| crystal | space group | functional | calculated bandgap energy [eV] | measured |
|---|---|---|---|---|
| cesium hexabromotungstate(IV) | #225 | HSE06 hybrid DFT | 1.26 | - |
| SrPt3Rh4O12 | Im-3 | r2SCAN meta-GGA | 0.00 | - |
| C14H18O10S2 | #2 | HSE06 hybrid DFT | 4.29 | - |
| Al2ScCON | #166 | GW (G₀W₀@r2SCAN) | 1.43 | - |
| FeAgK2Cl6 | #14 | HSE06 hybrid DFT | 2.16 | - |
| Cu3K2CsAs2 | #166 | HSE06 hybrid DFT | 1.84 | - |
| Mg2NiRuAs2 | Ibam | HSE06 hybrid DFT | 0.00 | - |
| TiSr7N6 | #60 | HSE06 hybrid DFT | 2.41 | - |
| ordered In0.5Al0.5Se | #2 | HSE06 hybrid DFT | 1.05 | - |
| calcium silicon nitride | #64 | r2SCAN meta-GGA | 2.60 | CaSiN2 (orthorhombic, Pbca): optical gap 4.16 eV (powder, diffuse reflection spectrum) |
| NbFr2AtBr5 | #107 | HSE06 hybrid DFT | 1.16 | - |
| Cs3AgCo2Br8 | P-3m1 | HSE06 hybrid DFT | 3.52 | - |
| SnCl2·2H2O | #14 | HSE06 hybrid DFT | 4.77 | - |
| TaLiTeO6 | #146 | HSE06 hybrid DFT | 4.30 | - |
| Na5LuW4O16 | I41/a | HSE06 hybrid DFT | 6.10 | - |
| NbSc2BiO8 | #65 | r2SCAN meta-GGA | 0.88 | - |